chlorine incorporated in place of oxygen in an amorphous oxide of In, Ga and Zn in the atomic ratio 3:1:1, site: O, original bonds: O–Ga 1.85 Å, O–Ga 1.95 Å, O–In 2.16 Å by HISS (remark: a learned potential made the glass; not checked against measurements; one site in one model) -> reaction energy of filling the O vacancy (negative if favourable) (from ½Cl2, charge 0 when empty and +1 when filled, Fermi level at the conduction band minimum) -2.94 eV, reaction energy of filling the O vacancy (negative if favourable) (from ½Cl2, charge +2 when empty and +1 when filled, Fermi level at the conduction band minimum) -0.89 eV